{"compound": "Y2RhGa6", "space_group": "P-3", "system": "neutral Y vacancy, 27-atom supercell", "method": "optB88-vdW", "density of states within about 0.4 eV of the Fermi level [states/eV per atom]": 0.508}